Simulation summary

Compound	Case	Functional	Remark	Lower limit of log10 of the uptake rate on Cl-terminated Si over that on SiO2 (250 °C)	Lower limit of log10 of the uptake rate on Cl-terminated Si over that on SiO2 (350 °C)	Upper limit of log10 of the uptake rate on Cl-terminated Si over that on SiO2 (250 °C)	Upper limit of log10 of the uptake rate on Cl-terminated Si over that on SiO2 (350 °C)
2×1 reconstruction of Si(100) saturated with one Cl per dimer atom, compared against amorphous SiO2 carrying 4.1 OH per nm²	initial uptake of tricarbonyl(trimethylenemethane)ruthenium with no inhibitor, at 10 Pa precursor	transition-state theory on rev-vdW-DF2//r²SCAN+rVV10 (no better than guessing on published processes)	this method missed its lab check on sticking probabilities; first steps on ideal surfaces, not a film's selectivity; one patch of a glass that a learned potential made; the limits are for a further step that takes 1 s or no time; the reference surface relaxed to a lower form; the slab has a lower form; this approach missed its lab check on selectivity	-10.6	-8.4	-8.2	-4.4